Formula; Symmetry; System; Method; Remark; Result
free pair of neutral ruthenium and rhodium atoms; -; lowest-lying state found, central collision (b = 0), energy in the centre-of-mass frame; scalar-relativistic MP2; "not checked against measurements; far from CCSD(T), as second order isn't enough"; "turning-point distance for a collision energy of 3 eV 1.580 Å; turning-point distance for a collision energy of 10 eV 1.481 Å; turning-point distance for a collision energy of 30 eV 1.331 Å"
HCl adsorbed on bare RuAl(110); -; coverage 1.00 per nm², intact; r2SCAN+rVV10; at best metastable, as a reacted form is lower in r2SCAN+rVV10; "Bader charge on the adsorbate (net, positive for electron loss) 0.02 e; work function change upon adsorption -0.46 eV"
gas-phase ion-pair formation e⁻ + Ni(OH)(Me-amd) → Ni(Me-amd)⁺ + OH⁻ + e⁻; -; Me-amd: N,N'-dimethylacetamidinato; r2SCAN-D4//ωB97X-D3(BJ); not checked against measurements; 0 K thermochemical threshold energy 8.57 eV
a-InGaZnO (In:Ga:Zn = 3:1:1); -; "O atom (neighbours Zn at 1.95 Å (which has 4 O), Zn at 1.96 Å (4 O), Zn at 1.97 Å (4 O), In at 2.11 Å (6 O); 2.91 Å from the defect) at an O vacancy holding one H (charge +1; as H on metal; the missing O was bonded to 2 In and 2 Zn; nearest metals Zn at 1.8 Å, In at 2.2 Å, Zn at 2.6 Å, In at 3.1 Å and Ga at 3.1 Å)"; LAK on r2SCAN geometries; "such values missed their lab check; a learned potential made the glass"; "¹⁷O quadrupole coupling constant (C_Q) 2.78 MHz; quadrupole asymmetry parameter η 0.27"
monoclinic HfZrO4; Pc; Cu substitutional on Hf (Cu_{Hf}), polar orthorhombic phase, Hf and Zr in alternate (001) planes, charge 0, spin 3/2, about C1 symmetry, nucleus: O with 1 Cu at 1.98 Å, 1 Hf at 2.12 Å and 2 Zr at 2.14 to 2.27 Å, 1.98 Å from the atom with the most spin; HSE06 hybrid DFT; a lower, rearranged state exists; "¹⁷O A-tensor eigenvalue of smallest magnitude -7.62 MHz; intermediate-magnitude principal value of the ¹⁷O hyperfine tensor -7.91 MHz; principal component of A(¹⁷O) with the largest absolute value -41.6 MHz; core spin-polarisation contribution to A_iso(¹⁷O) 9.21 MHz"
a-InGaZnO (In:Ga:Zn = 4:2:3); -; "O atom (bonded to 2 In, 1 Ga and 1 Zn; 2.78 Å from the defect) at interstitial H (charge +1; as a hydroxyl; nearest metals Zn at 2.3 Å, In at 2.4 Å, Ga at 2.5 Å, Zn at 2.7 Å and In at 3.0 Å)"; LAK on r2SCAN geometries; "such values missed their lab check; a learned potential made the glass; includes a lasting rearrangement of the glass"; ¹⁷O quadrupole coupling constant (C_Q) -2.30 MHz
reaction TiCpN* → Ti(Cp)* + N* on N/Ti-terminated TiN(100); -; -; optB88-vdW//rev-vdW-DF2; this method puts whole depositions too far uphill; ΔE_rxn (species adsorbed separately) 2.82 eV
gaseous 1-dimethylamino-2-propanol (Hdmap); -; C atom (bonded to 3 H and C), isolated, in vacuum; r2SCAN ΔSCF on r2SCAN+rVV10 geometries; -; "carbon 1s ionisation energy referred to the vacuum level and calibrated against one measured line 290.46 eV; C 1s binding energy shift relative to C bonded to 4 H in gas-phase CH4 -0.38 eV; initial-state term of ΔEB(C 1s) relative to C attached to 4 H in CH4 gas 0.19 eV; C 1s final-state shift (screening part only) vs. C bonded to 4 H in CH4(g) -0.57 eV"
surface reaction CH3CH(CH3)NC(CH2)NCH(CH3)CH3_ads → CH3CH(CH3)NC(CH2)NC(CH3)CH3_ads + H_ads on NiSi(111), Ni/Si termination; -; -; harmonic transition-state theory on rev-vdW-DF2; "this method missed its lab check on barriers; the barrier may be too low, as DFT didn't follow the whole path"; "log10 of the rate constant of the forward reaction in s⁻¹ at 200 °C 1.5; log10 of the rate constant of the forward reaction in s⁻¹ at 300 °C 3.4; log10 of the rate constant of the forward reaction in s⁻¹ at 400 °C 4.7; log10 of the reverse reaction rate per site in s⁻¹ at unit coverages and 300 °C 3.0"
diamond cubic Si; Fd-3m; Ge on Si's site next to interstitial N, charge 0, Cs symmetry, atom: the defect's N, with 3 Si as neighbours; r2SCAN meta-GGA; further local modes may be missing; "Einstein wavenumber ν̃_E in the stiffest direction with the remaining atoms held fixed 790 cm⁻¹; Einstein wavenumber along the intermediate principal axis (all other atoms fixed) 681 cm⁻¹; Einstein wavenumber along the softest principal axis (all other atoms fixed) 269 cm⁻¹"
rhombohedral GeTe; -; La substitutional on Ge (La_{Ge}), growth conditions chosen to minimise the dopant's formation energy, chemical potentials of -4.73 eV (La) and 0 eV (Ge) referenced to the elements; r2SCAN+rVV10 with HSE06 band edges + a hydrogenic model with r2SCAN's band mass; not checked against measurements; defect formation energy ΔHD,q (q = 0, EF = EV) 2.01 eV
eta2-CuAl; C2/m; -; RPBE + Boltzmann transport; the same calculation in r2SCAN missed its lab check; "ρxx at 295 K (phonon-limited, along a) 6.62 μΩ cm; intrinsic (phonon) resistivity ρyy along b at 295 K 4.55 μΩ cm; phonon-limited resistivity at 295 K, zz component 5.51 μΩ cm; phonon-limited resistivity at 295 K, xz component 0.759 μΩ cm; directionally averaged electron-phonon resistivity at 295 K 5.38 μΩ cm"
the gas-phase ion-pair formation e⁻ + AlCl2(OiPr) → AlCl(OiPr)⁺ (rearranged) + Cl⁻ + e⁻; -; -; ωB97M-V//ωB97X-D3(BJ); not checked against measurements; 0 K thermochemical threshold energy 8.47 eV
free pair of neutral boron and chromium atoms; -; lowest-energy state found, classical scattering from the repulsive branch, as a function of c.m. collision energy; scalar-relativistic MP2; not checked against measurements; "momentum-transport cross section for collisions at 100 eV 1.78 Å²; momentum-transport cross section for collisions at 300 eV 1.00 Å²; momentum-transport cross section for collisions at 1000 eV 0.426 Å²; momentum-transport cross section for collisions at 3000 eV 0.169 Å²"
a-InGaZnO (In:Ga:Zn = 1:3:6); -; "Zn atom (with a share of the trapped electrons; neighbours O at 1.90, 2.00 and 2.01 Å; nearest metal In at 2.60 Å; 2.64 Å from the defect) at interstitial H (charge -1; as a hydroxyl; nearest metals Zn at 2.4 Å, Ga at 2.4 Å, Zn at 2.6 Å, Ga at 2.9 Å and Zn at 3.2 Å)"; r2SCAN meta-GGA; "not checked against measurements; a learned potential made the glass; it may ionize in a larger cell; metals trap two of the electrons, and in HSE06 such forms are almost never as stable as charge +1; without the cell's charged background, about 0.2 eV higher per unit of positive charge; with the core hole its sign may differ"; "Zn 1s binding energy shift in the initial-state approximation, relative to the Zn mean in the pristine film 0.37 eV; ΔEB(Zn 1s, initial state) with respect to the same site in the defect-free cell 0.38 eV"
the reaction CCN* → CN* + C* on Al-terminated θ-CuAl2(001); -; -; harmonic transition-state theory on optB88-vdW//rev-vdW-DF2; "the same calculation in rev-vdW-DF2 missed its lab check on barriers; the surface itself rearranges; a lower minimum than the products' lies just after the saddle"; log10 of the reverse reaction rate per site in s⁻¹ at unit coverages and 300 °C 3.0
4H-SiC (P63mc) with Sb on 6.25% of the C sites (3.0×10²¹ cm⁻³); -; periodic array of neutral dopants, site beside 4 Si (hexagonal), at the undoped r2SCAN lattice, site symmetry 3m, no spin-orbit coupling; LAK on r2SCAN geometries; "not checked against measurements; another form is close in energy, and other methods may prefer it; the conduction band edge is ill-defined"; "energy change from undoped to doped crystal for the lowest majority-spin sublevel of the conduction band minimum -0.433 eV; spectral weight of the lowest sublevel of the split conduction band edge (majority spin) 15 %; shift ΔE of the second-lowest CBM-derived majority-spin level upon doping 0.073 eV; spectral weight of the second-lowest level into which the conduction band edge splits (majority spin) 35 %; shift on doping of the third-lowest level into which the conduction band edge splits (majority spin) 0.284 eV; spectral weight of the third-lowest level into which the conduction band edge splits (majority spin) 27 %"
tBuNHNH2 adsorbed on bare Cu(111); -; associative (non-dissociative) adsorption at 1.14 nm⁻²; rev-vdW-DF2; -; length of the shortest adsorbate-to-surface N-Cu bond 2.13 Å
the reaction BHOC(CH3)(CHC(CH3)(O))* → acac* + BH* on Mo(110); -; acac: acetylacetonate; rev-vdW-DF2; -; "transition-state B–O bond length for the bond being broken 1.91 Å; imaginary frequency of the transition state (magnitude, rigid slab) 340 cm⁻¹; net charge on the adsorbate at the saddle point (Bader partitioning) -2.08 e; zero-point energy correction to the forward activation energy -0.07 eV"
conversion of aqueous [Fe(C2H3O2)(H2O)5]²⁺ to [Fe(C2H3O2)2(H2O)4]⁺ by uptake of C2H3O2⁻ and loss of H2O; -; ligand, in any protonation state: acetate; PBE0-D3(BJ)/SMD//B3LYP-D4 with no outer waters; "the same calculation in ωB97M-V/SMD missed its lab check; the method's mean absolute error on like measurements is 8.8 log units"; log10 of the association constant at 25 °C 12.1
gas-phase reaction Al(CH3CH(CH3)O)(CH3)2 + Si(NH2)(OSiH3)3 → Al(NHSi(OSiH3)3)(CH3CH(CH3)O)(CH3) + CH4; -; "second reactant: a molecular model of an amino group on oxide; surface modeled: silicon oxynitride"; PBE0-D3(BJ)//ωB97X-D3(BJ); not checked against measurements; 298 K activation enthalpy for the singlet channel measured from the separated-reactant asymptote -17.2 kJ mol⁻¹
Si3H8 dissociation into SiH3SiH2 and SiH3 on the Si-terminated (011) surface of IrSi (lattice axes b < a < c); -; -; RPBE//rev-vdW-DF2; "it probably has a faster way to split; only an estimate, as no saddle converged; the reactant is unbound in this method, so this means little"; intrinsic activation energy of the surface step, from the adsorbed reactant 0.28 eV
W(110) (bare) against a-Si3N4 terminated by NH2 at 4.3 per nm² and NH at 4.3 per nm²; -; "initial uptake of dicarbonyl(methylcyclopentadienyl)(nitrosyl)molybdenum after the inhibitor (dimethylamino)trimethylsilane (100 Pa; a layer with a one-molecule gap in each cell wherever it stays), precursor pressure at the surface 10 Pa"; transition-state theory on r2SCAN+rVV10 (no better than guessing on published processes); "this method missed its lab check on sticking probabilities; first steps on ideal surfaces, not a film's selectivity; one patch of a glass that a learned potential made; the slab has a lower form; this approach missed its lab check on selectivity; uptake on W(110) may be too high"; "log10 of the W(110)/Si3N4 uptake rate ratio at 150 °C 11.4; log10 of the W(110)/Si3N4 uptake rate ratio at 250 °C 10.3; log10 of the W(110)/Si3N4 uptake rate ratio at 350 °C 9.5"
gas-phase dissociative electron attachment e⁻ + GeHMe → GeH + CH3⁻; -; -; ωB97M-V//ωB97X-D3(BJ); not checked against measurements; 0 K thermochemical threshold energy 2.64 eV
hexagonal ZrPtAl; P-62m; structure optimized with r2SCAN; r2SCAN meta-GGA; -; "product of bulk resistivity and electron mean free path for current along a, with constant mean free path 28.9 ×10⁻¹⁶ Ω m²; (ρ₀λ)_c, constant mean free path 9.37 ×10⁻¹⁶ Ω m²; product of bulk resistivity and electron mean free path ρ0λ (constant λ, conductivity averaged over directions) 17.1 ×10⁻¹⁶ Ω m²"
indium atom replacing selenium in a free-standing 2H-WSe2 monolayer; -; -; HSE06 hybrid DFT; "a lower bound, as the guest's own compounds aren't counted; not checked against measurements"; "W-rich formation energy for charge state q = 0, with indium supplied from solid In 2.32 eV; Se-rich formation energy for charge state q = 0, with indium supplied from solid In 3.29 eV"
β-ZrF4(-111); -; reaction ZrBr* + F* + HBr(g) → ZrBr2* + HF(g) at a top Zr atom (originally bonded to 6 F), 1.80 nm² cell; r2SCAN+rVV10; "not checked against measurements; a state may be metastable"; ΔE_rxn for the ligand-uptake step 0.56 eV
gas-phase reaction CH3CH(CH3)CH3 → CH3CHCH3 + CH3; -; -; RPBE//PBE0-D3(BJ); -; reaction enthalpy ΔrH at T = 298 K 317.9 kJ mol⁻¹
Rh(CH2CHCH2)3/SiH3Cl thermal ALD process for RhSi on Si-terminated RhSi(011) (MnP type, b < a < c setting); -; doses: 10 Pa for 2 s then 100 Pa for 10 s, with 5 s purges; a mean-field microkinetic model on r2SCAN+rVV10//rev-vdW-DF2 (worse than guessing on published processes); "this model missed its lab check; growth from the precursor alone may be false; the precursor already loosens a ligand as it lands; the model has no sink for the precursor's carbon, so any that stays limits growth; some by-products' volatility is assumed"; ALD window lower temperature limit, 50–400 °C scan 325 °C
In–Sb bond cleavage in InCl2(H2O)-SbH2 (a cluster model of InSb) by HCl in aqueous solution; -; etchant conc. 1 M, its parts pre-associated, 3 added explicit waters, alternate to the lowest path located, metal takes up the entering group first; ωB97M-V/SMD//B3LYP-D4; "this method missed its lab check; the metal has fewer neighbors than in many solids, so may react far more easily than its film; the metal may hold too few waters; ωB97M-V's barriers on metals are below measured ones"; ΔG‡ at 25 °C (maximum rise in G from the reactants or any prior minimum) 89.5 kJ mol⁻¹
V2AlC; P63/mmc; Co on Al's site; r2SCAN meta-GGA; not checked against measurements; heat of solution of cobalt (references: bulk Co and bulk Al) 1.08 eV
Cl interstitial in amorphous InGaZnO4 (cooling rate 3 K/ps); -; site with chloride when q = -1, Cl–Zn and Cl–Ga bond lengths 2.33 and 2.35 Å respectively, n-type limit with EF at the CBM, vs. 1/2 Cl2; DD-PBE0; "a learned potential made the glass; not checked against measurements; one site in one model"; formation energy of the defect in the -1 charge state -0.76 eV